V3Hf2Ta3C8 (P2/m) by MACE-MPA-0 (machine-learned potential) => incompressibility 316 GPa
Au2SiTe3 (Cm) by SevenNet-0 (machine-learned potential) => incompressibility 36 GPa
La₁₂CoAuIn₄ (P-62m, no. 189) by PET-OMat-S (machine-learned potential) => incompressibility 37 GPa
NbCoGa (P-62m, no. 189) by SevenNet-0 (machine-learned potential) (remark: doubtful: it relaxed to a cell whose proportions differ from the given one's by over 8%) => incompressibility 172 GPa
Au2Ag6P (Immm) by r2SCAN => incompressibility 113 GPa
gupeiite (Fe₃Si) by MACE-MPA-0 (machine-learned potential) => incompressibility 197 GPa
Y2CuAgO4 (P-6m2) by HSE06 => incompressibility 118 GPa
GaBiV2O8 (P-1) by PET-OMAD-S (machine-learned potential) => incompressibility 87 GPa
Pd₅Al (Pmmn, no. 59) by r2SCAN => incompressibility 184 GPa
SrLa₃Mg₄ (P4/mmm, no. 123) by PBEsol => incompressibility 32 GPa
In3Ga2AlP6 (Pm) by PET-OMat-S (machine-learned potential) => incompressibility 67 GPa
GeBi₂Sb₂S₇ (P-3m1, no. 164) by LDA => incompressibility 50 GPa
Mo3Rh2Cu3 (R32) by MACE-MPA-0 (machine-learned potential) => incompressibility 222 GPa
Ti3Ta2AlC2 (P3m1) by PET-OMat-S (machine-learned potential) => incompressibility 148 GPa
Mn₂Fe₅Zn (I4/mmm, no. 139) by r2SCAN (remark: doubtful: it relaxed to a cell whose proportions differ from the given one's by over 8%) => incompressibility 131 GPa
Hg₃SnSe₂Br₆ (C2/m, no. 12) by PET-MAD-S 1.6 (machine-learned potential) => incompressibility 22 GPa